Computed values

Pm-3m RuAl(110) on Pm-3m FeNi3(110) | r2SCAN+rVV10 | work of separation per unit area: 4.23 J m⁻² | shortest nearest-neighbour distance across the interface: 2.34 Å | work function of the film minus that of the substrate: 0.456 eV